DFT results

compound, system, functional, remark, result
the reaction SiClI3* → SiI3* + Cl* on Si-terminated C49-TiSi2(021) (axes a < c < b), -, harmonic transition-state theory on rev-vdW-DF2, "this method missed its lab check on barriers; the surface itself rearranges; an adsorbate has partly split; the path may rise further; only an estimate, as no saddle converged; further bonds break past the saddle", base-10 logarithm of the per-site reverse rate constant in s⁻¹ at 300 °C and unit coverages -2.8
low-density non-crystalline InGaZnO4 (mass density 5.53 g/cm³), "Zn atom (bonded to 4 O; 3.45 Å from the defect) at interstitial H (charge -1; as H on metal; nearest metals In at 1.9 Å, In at 2.0 Å, Zn at 2.2 Å, Ga at 3.2 Å and Zn at 3.3 Å)", HSE06 on r²SCAN geometries, "such values missed their lab check; a learned potential made the glass; usually not the lowest form at this charge; the sign means little, as η is near 1", ⁶⁷Zn NMR quadrupolar coupling parameter C_Q 20.6 MHz